Calculated properties

crystal  space group  method  E_f [eV per atom]
monoclinic VMnAc2O6  C2/m  r2SCAN+U  -3.1
Fe2GeS4  Pmn21  r2SCAN  -0.5
WRuB2  Pmc21  r2SCAN  -0.2
orthorhombic TaLi2SbO6  Pnn2  r2SCAN  -2.4
YCoGa4  Pmma  r2SCAN  -0.5
cubic BeCaRb2F6  Fm-3m  r2SCAN+rVV10  -3.5
tetragonal ordered AuI0.5Cl0.5  I41md  rev-vdW-DF2  -0.1
cubic MnRu2Ge  Fm-3m  r2SCAN  -0.4
TlLaBr6  R3  r2SCAN+rVV10  -1.4
cubic Nb4H7  P-43m  r2SCAN  -0.3
Hf2BCl2  P-3m1  r2SCAN+rVV10  -1.6
NaGaSe2  Pna21  PBE  -0.9
rhombohedral TiZnF6  R-3  r2SCAN  -3.3
cubic Al3Eu  Pm-3m  r2SCAN  -0.3
hexagonal Ga2CaP2  P63/mmc  r2SCAN  -0.8
hexagonal SnCuY  P63/mmc  r2SCAN  -0.6
trigonal FeSc2O5H  P3m1  r2SCAN  -2.7
tetragonal Pd2KRbF6  P4/mmm  r2SCAN  -2.1
tetragonal MnNiN  P4/mmm  r2SCAN+rVV10  -0.2
monoclinic MoCrO4  Pm  r2SCAN+U  -2.1
tetragonal LaSbSe  P4/nmm  r2SCAN  -1.8
triclinic BeLiGeO3  P-1  HSE06  -2.2
tetragonal In3Zr  I4/mmm  r2SCAN  -0.3
CaFeF4  I4/mcm  r2SCAN+U  -3.4